Computed values

GGA-PBEsol gives PdNiIn2 in Fm-3m a bulk modulus B of 137 GPa. PET-OMat-S (machine-learned potential) predicts that ordered Cd₀.₂₅Hg₀.₂₅Zn₀.₅Te in Amm2 has a bulk modulus B of 38 GPa. GGA-PBEsol predicts that Ag₂MgSc₃ in P4/mmm has a bulk modulus B of 69 GPa. PET-OMat-S (machine-learned potential) gives Ag₃CaZn₂ in P6/mmm a bulk modulus B of 63 GPa. PET-OMAD-S+D3(BJ) (machine-learned potential) gives Sc2GaAl2N5 in I-4m2 a bulk modulus B of 175 GPa. GGA-PBEsol gives Sc₃Se in Cmcm a bulk modulus B of 75 GPa. GGA-PBEsol gives AgHfNi in I4mm a bulk modulus B of 152 GPa. PET-MAD-S 1.6+D3(BJ) (machine-learned potential) gives AgBiF₆Li₂ in R3 a bulk modulus B of 48 GPa. PET-OMAD-S (machine-learned potential) gives ordered In₀.₅Ga₀.₅Se in Pmn2₁ a bulk modulus B of 29 GPa. HSE predicts that ordered In₀.₂Ga₀.₂Al₀.₆Sb in Imm2 has a bulk modulus B of 53 GPa. HSE06+D3(BJ) predicts that SSe₅Ti₃ in P3m1 has a bulk modulus B of 47 GPa. GGA-PBEsol predicts that ordered Hg₀.₈Mg₀.₂S₀.₈Se₀.₂ in R3m has a bulk modulus B of 57 GPa. MACE-MPA-0 (machine-learned potential) gives Mg₃S₄Te₂Zn₃ in P3m1 a bulk modulus B of 43 GPa. PET-MAD-S 1.6 (machine-learned potential) predicts that C₂Nb₃P₂Zr in P3m1 has a bulk modulus B of 191 GPa. GGA-PBEsol predicts that BiMgO₃ in R3̄ has a bulk modulus B of 124 GPa. PET-OMat-S (machine-learned potential) gives ordered Ta₀.₅Nb₁.₅CN in P6̄m2 a bulk modulus B of 300 GPa. PET-OMat-S (machine-learned potential) gives SrZnWO5 in C2/c a bulk modulus B of 94 GPa. DFT-LDA gives GaMgRhTi in F4̄3m a bulk modulus B of 155 GPa. GGA-PBEsol predicts that NbRu₃Ta in Cmcm has a bulk modulus B of 252 GPa. DFT-LDA predicts that ordered PbSe₁.₂₅S₀.₇₅ in Cm has a bulk modulus B of 30 GPa. PET-OMat-S (machine-learned potential) gives Ca₂O₅RbTa in Immm a bulk modulus B of 108 GPa. GGA-PBEsol gives CoCuRhTa in F4̄3m a bulk modulus B of 246 GPa. PET-MAD-S 1.6 (machine-learned potential) predicts that PdGa2 in I4/mcm has a bulk modulus B of 103 GPa. GGA-PBEsol predicts that Ag₂Al₃Ti in Pm has a bulk modulus B of 110 GPa. HSE predicts that NbPdTi₂ in Fm3̄m has a bulk modulus B of 161 GPa. PET-OMat-S (machine-learned potential) predicts that CGaV₂ in R3m has a bulk modulus B of 162 GPa. PET-OMat-S (machine-learned potential) gives In₂NNi₆ in Fm3̄m a bulk modulus B of 154 GPa. EAM (force field) predicts that NiAgCu2 in P4mm has a bulk modulus B of 113 GPa. GGA-PBEsol gives LaRhSn₃ in I4mm a bulk modulus B of 85 GPa. GGA-PBEsol predicts that Be2SeTe in I-42d has a bulk modulus B of 69 GPa. GGA-PBEsol predicts that TaRu2 in P-6m2 has a bulk modulus B of 278 GPa. SevenNet-l3i5 (machine-learned potential) gives ordered LaTe₀.₅S₀.₅ in R3̄m a bulk modulus B of 59 GPa.